Calculated properties

Q: What does r2SCAN ΔSCF give for a Ga atom (with a share of the trapped electrons; neighbours O at 1.88, 1.89 and 1.90 Å; nearest metal Ga at 2.60 Å; 1.56 Å from the defect) at an O vacancy (charge 0; the missing O was bonded to 2 Ga and 1 Zn; nearest metals Ga at 1.6 Å, Ga at 1.6 Å, Zn at 2.0 Å, Zn at 3.8 Å and In at 3.8 Å) in amorphous InGaZnO4 (remark: not checked against measurements; a learned potential made the glass)?
A: The Ga 2p core-level shift (CLS) from the mean Ga binding energy in the pristine film is 0.09 eV.